First-principles data

When the gas-phase dissociation SiF(SH)⁻ → SiF⁻ + SH is calculated with ωB97M-V//ωB97X-D3(BJ) (remark: not checked against measurements), the 0 K dissociation energy is 3.56 eV.
When the gas-phase dissociative ionization e⁻ + Si(vinyl)Cl3 → SiCl3⁺ + C2H3 + 2 e⁻ is calculated with PBE0-D3(BJ)//ωB97X-D3(BJ) (remark: not checked against measurements), the thermochemical reaction threshold ΔE(0 K) is 12.08 eV.
When vacancy-mediated migration of Ag in tantalum disilicide (P6222) (substitutional on the Ta site, paired with V_Ta) is calculated with RPBE on r²SCAN geometries (remark: the same calculation in r2SCAN missed its lab check; an upper bound; a lower path may be missing), the activation energy for diffusion with a frozen-in vacancy concentration is 5.12 eV.
We ran HSE06 on r²SCAN geometries on an O atom (bonded to 2 In and 1 Ga; 2.41 Å from the defect) at interstitial H (charge -1; as a hydroxyl; nearest metals In at 2.6 Å, In at 2.7 Å, In at 2.8 Å, In at 2.9 Å and In at 3.1 Å) in amorphous oxide of In and Ga in the atomic ratio 3:1 (remark: such values missed their lab check; a learned potential made the glass; it may ionize in a larger cell; metals trap two of the electrons, and in HSE06 such forms are almost never as stable as charge +1) and found that its ¹⁷O quadrupole coupling constant (C_Q) is 5.40 MHz.